hydroxylated (-111)-oriented monoclinic HfO<sub>2</sub> surface with 2.3 × 10¹⁴ terminal and 2.3 × 10¹⁴ bridging OH per cm², band of the Hf-O stretch of OH bonded to Hf (mixed with the torsion of OH bonded to Hf; 3 modes per cell), cell covering 1.3 square nanometres / DFT-PBEsol (remark: such values missed their lab check in r2SCAN+rVV10) / intensity-weighted ⟨ν̃_harm⟩ 512 cm⁻¹
the reaction RuCl2(CO)3* → RuCl2(CO)2* + CO* on Ru(0001) precovered with 9.8 H per nm², 1.02 nm² cell / optB88-vdW//rev-vdW-DF2 (remark: the same calculation in rev-vdW-DF2 missed its lab check on clean surfaces' barriers) / reaction barrier measured from the adsorbed reactant 0.11 eV / transition-state energy relative to the gas-phase reactant -3.46 eV / ΔΔE_TS (covered − clean, each vs. gas phase) 1.09 eV